Simulation summary

mBEEF run on AlIn2N2P in Imm2, (010) slab, slab thickness = 7.5 Å finished: density of states within about 0.2 eV of the Fermi energy = 0.292 states/eV per atom